- Ag4 S1 Se3 Te4 Y4 (Pm, no. 6): r²SCAN hole mass (harmonic mean over directions) 0.845 m_e